Crystal	Symmetry	System	Functional	Density of states within about 0.4 eV of the Fermi energy [states/eV per atom]
V<sub>7</sub>Ge	#200	Sn<sub>Ge</sub> center, 1/4 substitution	DFT-PBEsol	1.039
Ti3Ir2In3	P-62m	Nb substituting for Ti, 1 in 9	DFT-PBEsol	0.549